Computed values

aqueous-phase acidic Si–Cl hydrolysis with H3O⁺ in a Si(SiH3)3–Cl cluster representing silicon after halogen etching, 1 additional explicit water molecule(s), etchant 1 mol/L, direct mechanism without adduct
functional: LC-ωPBE-D3(BJ)/SMD//B3LYP-D4
remark: this method missed its lab check; no saddle was found, so a constrained structure stands in for it; with so few waters the separated reactants lie too high, so the etchant seems too reactive
Gibbs energy at 25 °C of the activated complex (forming Si···O, breaking Si···Cl) minus that of the isolated reactants: 119.0 kJ mol⁻¹

aqueous oxidation of the Si-Si bond of SiH3-SiH3 (a cluster model of silicon) by H2O2 with H3O⁺, 3 extra waters included explicitly, relative to the preassociated etchant at 1 M, single-step oxidation path
functional: PBE0-D3(BJ)/SMD//B3LYP-D4
remark: this method missed its lab check
Gibbs free energy of activation from the separated reactants, 2 × Si–O formed, Si–Si and O–O broken, 2 H transferred, T = 25 °C: 122.8 kJ mol⁻¹

the aqueous cleavage of the Ti-O bond of Ti(OH)3-OSi(OH)3 (a cluster model of a silicate of Ti) by OH⁻, 3 further explicit waters, etchant at 1 mol/L, hydrolysis
functional: r²SCAN-D4/SMD//B3LYP-D4
remark: this method missed its lab check; the vibrations don't confirm a saddle; includes the metal's uptake of water; the metal may hold too few waters; forms with a further bridge, which can be much lower, were left out
ΔG‡ (Ti–O cleavage, 25 °C, vs. separated reactants): -23.4 kJ mol⁻¹

WO2(OH)–OWO2OH + H3O⁺(aq) (W–O acid hydrolysis, WO3 cluster model), no additional explicit waters, 1 M etchant, hydrolysis path
functional: PBE0-D3(BJ)/SMD//B3LYP-D4
remark: this method missed its lab check; in ωB97M-V/SMD it lies below a neighboring minimum, so is no barrier from that side; includes the metal's uptake of water; the metal may hold too few waters; with so few waters the separated reactants lie too high, so the etchant seems too reactive; forms with a further bridge, which can be much lower, were left out
ΔG‡ (W–O cleavage, 25 °C, vs. separated reactants): 16.0 kJ mol⁻¹

the aqueous oxidation of the Si-H bond of SiH(SiH3)2-H (a cluster model of silicon) by HOCl, 3 further explicit waters, etchant at 1 mol/L, one-step oxidation
functional: ωB97M-V/C-PCM//B3LYP-D4
remark: this method missed its lab check
Gibbs energy of the transition state relative to the separated reactants (Si-O forms, H-O forms, Si-H breaks, O-Cl breaks and H transfer, 25 °C): 152.7 kJ/mol

oxidation of the Ge–Ge bond in the Ge model cluster GeH2(GeH3)-GeH3 by aqueous H2O2, 1 mol/L etchant, direct one-step oxidation, no extra explicit H2O
functional: PBE0-D3(BJ)/SMD//B3LYP-D4
remark: this method missed its lab check; a closed shell was kept, though an open one is lower
ΔG‡ relative to separated reactants for 2 Ge-O bonds forming, Ge-Ge bond breaking, O-O bond breaking and H transfer, 25 °C: 158.0 kJ mol⁻¹

aqueous oxidation of the Si-Ge bond of SiH2-Ge on an edge of a ten-atom cage cut from silicon and capped with H, as on a (100) face, with Si elsewhere (a cluster model of SiGe) by peracetic acid, extra explicit H2O: 3, etchant: 1 mol/L, mechanism: one-step oxidation
functional: PBE0-D3(BJ)/SMD//B3LYP-D4
remark: this method missed its lab check; a structure keeps a stray imaginary mode
Gibbs energy of the transition state relative to the separated reactants (Ge-O forms, Si-O forms, Si-Ge breaks, O-O breaks and H transfer, 25 °C): 102.0 kJ/mol

Si–Si scission by HF(aq) in SiH3-SiH3 (Si cluster model), 1 additional explicit water molecule(s), etchant 1 mol/L, direct mechanism without adduct
functional: PBE0-D3(BJ)/SMD//B3LYP-D4
remark: this method missed its lab check; a structure keeps a stray imaginary mode
ΔGTS vs. isolated reactants (Si–F formation + Si–Si scission + 2 H transfers, T = 25 °C): 149.0 kJ mol⁻¹